Computed values

According to HSE03, tetragonal Au2GeHgTe4 (space group No. 121) (lattice fixed to that of Au2HgSiTe4) has a calculated energy band gap of 0.0 eV.
According to HSE06, rhombohedral Al5As2N2Sb (space group No. 160) has a N(E) within ~0.2 eV of EF of 0.076 states/eV per atom.
At the HSE06 level, Fe3PtPd2 (space group Cmmm) (remark: doubtful: it relaxed to a cell whose proportions differ from the given one's by over 8%) shows a ΔHf of -0.4 eV/atom.
According to r2SCAN+rVV10, tetragonal CuRh5 (space group No. 123) (P = 4 GPa) has an average volume per atom of 13 A^3/atom.